{"formula": "Si on C's site near the interface of nitrided SiO2 on 4H-SiC(11-20)", "case": "3.8 Å into the 4H-SiC from interface 2, at a site bonded to 4 Si", "xc": "TASK", "remark": "one site in one model; the same calculation in HSE06 missed its lab check", "transition level above valence band of 4H-SiC (+1/0) [eV]": 0.12}